First-principles data

[DFT-LDA] cubic boron antimonide: shear modulus (Hill average) = 93.35 GPa, Young's modulus (Hill average) = 218.0 GPa, elastic constant C11 = 204.5 GPa, elastic constant C12 = 61.82 GPa, elastic constant C44 = 111.8 GPa, Poisson's ratio (Hill average) = 0.168
[MACE-MPA-0 (machine-learned potential)] Y2Sc3N5 [Immm]: shear modulus (Hill average) = 142.0 GPa, Young's modulus (Hill average) = 340.1 GPa